DFT results

With PW91, we obtain for Co₂ZrSi₂ (space group I4/mmm, tetragonal) a computed band gap of 0.00 eV.